1. B-Nb2O5 [C2/c], Ni substitutional on Nb (NiNb), 1/8 substitution: GGA-PBEsol cell spin magnetic moment 1 μ_B, largest local magnetic moment (spin contribution) 0.632 μ_B
2. Al6P2As3Sb [P3m1], Sn substitutional on As (SnAs) (site 3 of 3), 1/9 substitution: DD-RSH-CAM (remark: doubtful) cell spin magnetic moment 0.000 μ_B, largest local magnetic moment (spin contribution) 0.071 μ_B
3. ZrSiO4 [I4_1/amd], Lu substitutional on Zr (LuZr), 1/8 substitution: BLYP (remark: doubtful) cell spin magnetic moment 0.005 μ_B, largest local magnetic moment (spin contribution) 0.000 μ_B
4. AgSe2O5 [P-1], neutral vacant O site (VO) (site 5 of 5), 32-atom supercell: rVV10 cell spin magnetic moment 0.000 μ_B, largest local magnetic moment (spin contribution) 0.111 μ_B